DFT results

With PET-OMat-S (machine-learned potential), we obtain for Ni2AlSb (nickel aluminum antimonide) (Pmm2) a lowest ω_opt(Γ) (< 0 if imaginary) of 98.12 cm-1.